Calculated properties

P2O5-SiO2 glass with an atomic ratio Si:P of 8:1 (model composition Si32P4O74), reaction Si-O + CH3OH → Si-OCH3 + H-O of one molecule with one Si-O bond, for cleavage of one 1.63 Å bond chosen for its low transition- and final-state energies, with attack on Si bound to 4 O and the leaving O bridging 2 Si at 126° by transition-state theory on r2SCAN+rVV10 (remark: not checked against measurements; the glass is a bond-switching model; no tunnelling or back reaction) -> log10 of the prefactor in s⁻¹ (including the zero-point term, 25 °C) 13.1, log10 of the rate constant in s⁻¹ (once the molecule is beside the bond, 400 °C) 6.9, log10 of the rate per bond in s⁻¹ (in equilibrium with the gas at 1 bar, 400 °C) 2.3, log10 of the prefactor in s⁻¹ (including the zero-point term, 400 °C) 12.2, log10 of the rate constant in s⁻¹ (once the molecule is beside the bond, 900 °C) 8.9, log10 of the rate per bond in s⁻¹ (in equilibrium with the gas at 1 bar, 900 °C) 3.2
TiAl3 (I4/mmm), I trapped at a vacancy of Ti, I next to 3 Ti and 9 Al, one Al atom moved from its own site to a site of Ti by r2SCAN (remark: not checked against measurements; the lowest interstitial has a host atom off its site, which may take a high barrier to reach; a lower, broken-up form of the interstitial isn't counted) -> binding energy of interstitial I to the vacancy (positive if they attract, without zero-point energy) 3.16 eV, binding energy of interstitial I to the vacancy (positive if they attract, with zero-point energy) 3.16 eV
near-interface V_Al in a pseudomorphic Al0.5Ga0.5N/GaN(0001) heterostructure, d = 3.5 Å into Al0.5Ga0.5N from interface 2, (000-1) N-face of GaN abutting Al0.5Ga0.5N, NN: 4 N by r2SCAN (remark: one site in one model; the same calculation in HSE06 missed its lab check) -> transition level above valence band of GaN (0/-1) 0.79 eV, transition level above valence band of GaN (-1/-2) 1.22 eV, transition level above valence band of GaN (-2/-3) 1.60 eV
hydroxyl-terminated wurtzite ZnO(0001) with bridging OH at a surface density of 5.6 nm⁻², surface O atom (bonded to H and 2 Zn; accepting an H bond from O; 0.2 Å above the adsorbate-free surface's top heavy atom) beside intact adsorbed H2O, surface coverage 0.92 nm⁻² by r2SCAN on r2SCAN+rVV10 geometries (remark: the slab has an unscreened polarization field; a bond of the surface opens) -> Bader charge of O (ground state) -1.29 e, Bader charge of O (with the core hole, counting its charge) -0.81 e